DFT results

formula & symmetry & system & functional & remark & result & measured \\
\hline
intermetallic RhCo3Ni2Pt6 & I4/mmm, #139 & - & DFT (LDA) & doubtful: it includes the strain energy of another functional's geometry & formation energy per atom -0.04 eV atom⁻¹ & - \\
Sc4PtAg3 & P4/mmm & - & rev-vdW-DF2 & - & mean density of states in a window of roughly ±0.2 eV centred on EF 0.823 states/eV per atom & - \\
intermetallic TiNbMoAl2 & P-1, #2 & -1% uniaxial strain along [001] & DFT-PBEsol & - & atomic volume 15.8 Å3/atom & - \\
lutetium indium sulfide LuInS3 & Cmc21, #36 & - & MACE-MPA-0+D3(BJ) (machine-learned potential) & - & formation energy per atom -1.40 eV atom⁻¹ & - \\
zinc-blende HgTe & - & - & WC & - & formation energy per atom -0.16 eV atom⁻¹ & formation enthalpy -7.6 kcal/mol (298 K) \\
intermetallic Zr4RhCu & Cmmm, #65 & - & DFT-PBEsol & - & reflectance R at λ = 589 nm 65.34 %; 589 nm refractive index 2.967; optical extinction coefficient at a wavelength of 589 nm 4.302; 193 nm refractive index 1.137; optical extinction coefficient at a wavelength of 193 nm 2.254 & - \\
AsCl5 & C2/m & at 1.5 GPa & HSE06+D3 & - & atomic volume 25.2 Å3/atom & - \\
iron nickel telluride FeNi2Te4 & C2/m, #12 & +0.5% biaxial strain in the (100) plane & PBEsol+DMFT & - & largest screened d-shell local moment in the paramagnetic phase 0.583 μB; largest equal-time local magnetic moment of any d shell 1.762 μB; quasiparticle mass renormalization 1.445 & - \\
intermetallic HfScIr2 & P42/mmc, #131 & +2.4% uniaxial strain along [100] & DFT-PBEsol & doubtful: the cells may differ in a second way, such as a distortion that only some of them made, so their differences needn't come from the stated change & mean density of states in a window of roughly ±0.4 eV centred on EF 0.569 states/eV per atom & - \\
Zr2Sn & I4/mmm & - & PET-MAD-S 1.6 (machine-learned potential) & - & minimum optical phonon frequency ω_min at the Γ point (imaginary modes negative) 77.37 cm^-1 & - \\
AsCdEu2Sb & Cmc21, #36 & - & DFT-PBEsol & doubtful & mean density of states in a window of roughly ±0.2 eV centred on EF 1.553 states/eV per atom & - \\
CaGaSSb & R3m, #160 & - & DFT-r2SCAN & - & formation energy per atom -1.07 eV atom⁻¹ & - \\
strontium lanthanum manganese oxide Sr2LaMn2O7 & I4mm, #107 & spins alternating (100) planes & DFT-PBEsol & - & atomic volume 12.2 Å3/atom & - \\
sodium tin molybdenum nitride Na2SnMoN4 & I-4, #82 & - & DFT-HSE06 & - & electron band mass 0.51 m0 & - \\
C6H9FO4 & P212121, #19 & at 2 GPa & GW (G₀W₀@r2SCAN) & - & calculated electronic band gap 7.81 eV & - \\
silver aluminum sulfide AgAlS2 & Amm2, #38 & on the lattice of AgAlSe2 & SOGGA & doubtful: a control may not isolate what it is meant to, or may not be quite as described & median optical transition energy 5.024 eV & - \\
intermetallic Mg3Y4Ag & P4/mmm, #123 & -1.5% biaxial strain in the (110) plane & PET-OMat-S (machine-learned potential) & - & strain energy 3.612 meV atom⁻¹; mean biaxial stress (tension positive) -1.500 GPa & - \\
C2Hf3NbSi2 & P-6m2, #187 & - & DFT-PBEsol & doubtful & E − E(P3m1 ordering) -2.015 meV atom⁻¹ & - \\
Ca3Fe2I2O5 & I4/mmm, #139 & - & mBEEF & doubtful: it includes the strain energy of another functional's geometry & formation energy per atom -2.18 eV atom⁻¹ & - \\
ordered ZnSiAs0.5PSb0.5 & P1, #1 & - & PET-MAD-S 1.6 (machine-learned potential) & without LO-TO splitting & highest optical phonon frequency at Γ 449 cm^-1 & - \\
C10H2F2O2S2 & C2/c, #15 & - & HSE06+D3 & - & atomic volume 13.5 Å3/atom & - \\
ordered Al2Si1.5Ge0.5O7 & R-3m, #166 & - & evGW@r2SCAN & - & calculated lowest direct band-gap energy E_dir 6.429 eV; median optical transition energy 15.83 eV & - \\
MgHg4SeTe4 & Imm2 & - & DFT-PBEsol & - & formation energy per atom -0.28 eV atom⁻¹ & - \\
intermetallic NbFe3 & Pm-3m, #221 & on the lattice of VFe3 & DFT-PBEsol & - & elastic stiffness coefficient c12 319.7 GPa; elastic stiffness coefficient c44 200.3 GPa; maximum site-projected spin moment 0.815 μB; Poisson's ratio (Voigt–Reuss–Hill average) 0.335; polycrystalline longitudinal elastic wave velocity vl 7.436 km/s; polycrystalline transverse sound velocity 3.705 km/s & - \\